First-principles data

r2SCAN meta-GGA predicts that Ba2GeNi in R3m, no. 160 has a V/N of 36.4 Å3/atom. MACE-MPA-0 (machine-learned potential) gives C2SeTeZr4 in P-6m2, no. 187 a V/N of 17.4 Å3/atom. PET-MAD-S 1.6 (machine-learned potential) predicts that Li2MgS4Zr in P2/m, no. 10 has a V/N of 17.9 Å3/atom. r2SCAN meta-GGA gives cubic double perovskite CrNbO6Sr2 (remark: not the ground state) a V/N of 12.3 Å3/atom. PET-OMat-S (machine-learned potential) predicts that Al5Co2Ir2Ni in P2/m, no. 10 has a V/N of 12.6 Å3/atom. HISS+SOC predicts that Cd4SeSPo2 in I-4 has a V/N of 31.9 Å3/atom. r2SCAN+D4 gives Cd4S4SeZn in R3m, no. 160 a V/N of 24.6 Å3/atom. r2SCAN meta-GGA gives BaCuO2 in P3121, no. 152 a V/N of 16.2 Å3/atom.